Calculated properties

According to BEEF-vdW, Na substituting for Mo in MgMoN2 [P63/mmc] (1 in 8) (remark: doubtful: the moment doesn't fit the electron count, so bands are partly filled on this k-mesh) has a M_tot per cell of 0.894 μB and a largest local spin magnetic moment μ_spin of 0.214 μB.
According to AM05, a substitutional Si impurity at the Al site (Si_Al) in tetragonal CuAlI4 [I-4, No. 82] (1/5 substitution) has a M_tot per cell of 0.998 μB and a largest local spin magnetic moment μ_spin of 0.180 μB.
According to DFT (PBEsol), a substitutional Ni impurity at the Pb site (Ni_Pb) in rock salt PbSe [Fm-3m, No. 225] (1/16 substitution) (remark: doubtful: the moment doesn't fit the electron count, so bands are partly filled on this k-mesh) has a M_tot per cell of 1.498 μB and a largest local spin magnetic moment μ_spin of 0.857 μB.
At the DFT (PBEsol) level, a substitutional Pb impurity at the Tl site (Pb_Tl) (site 2 of 2) in rhombohedral SrTl2SnCl6 [R3, No. 146] (1/8 substitution) shows a M_tot per cell of 1 μB and a largest local spin magnetic moment μ_spin of 0.254 μB.
At the PBEsol+U level, a neutral vanadium vacancy defect (Va_V) in monoclinic Mg2V2O7 [C2/c, No. 15] (44 atoms per supercell) shows a M_tot per cell of 1 μB and a largest local spin magnetic moment μ_spin of 0.396 μB.
At the DFT (PBEsol) level, a substitutional F impurity at the O site (F_O) in tetragonal Al2CO [I-42d, No. 122] (1/8 substitution) (remark: doubtful) shows a M_tot per cell of 0.183 μB and a largest local spin magnetic moment μ_spin of 0.004 μB.
At the DFT (r2SCAN) level, a substitutional F impurity at the O site (F_O) (site 2 of 6) in orthorhombic MgScTaO5 [Amm2, No. 38] (1/30 substitution) shows a M_tot per cell of 1 μB and a largest local spin magnetic moment μ_spin of 0.204 μB.
According to PBEsol+U, a substitutional Mn impurity at the Ge site (Mn_Ge) (6-fold site) in tetragonal Ge3N4 [I4_1/amd, No. 141] (1/12 substitution) has a M_tot per cell of 3.001 μB and a largest local spin magnetic moment μ_spin of 3.196 μB.
According to PBEsol+SOC, a neutral In vacancy defect (Vac_In) (site 4 of 4) in rhombohedral In4Ga2AlP7 [R3m, No. 160] (42 atoms per supercell) (remark: doubtful: the moment doesn't fit the electron count, so bands are partly filled on this k-mesh) has a M_tot per cell of 1.16 μB, a largest local spin magnetic moment μ_spin of 0.275 μB and a max. abs. orbital moment on a single atom of 0.001 μB.
At the DFT (PBEsol) level, a substitutional F impurity at the C site (F_C) in cubic CuBC4N4 [P-43m, No. 215] (1/16 substitution) shows a M_tot per cell of 1 μB and a largest local spin magnetic moment μ_spin of 0.642 μB.
According to DFT-LDA, a neutral Pb vacancy defect (Vac_Pb) (site 1 of 2) in rhombohedral LiAlPb2O6 [R3, No. 146] (40 atoms per supercell) has a M_tot per cell of 4 μB and a largest local spin magnetic moment μ_spin of 0.698 μB.
At the DD-RSH-CAM level, a substitutional Pd impurity at the In site (Pd_In) in ε-In2S3 (doped with 6.25% palladium) shows a M_tot per cell of 1 μB.